Compound & Symmetry & Functional & Calculated energy band gap [eV] \\
\hline
Sn$_3$Ti$_4$CaO$_{12}$ & Pmmn & r²SCAN & 1.6 \\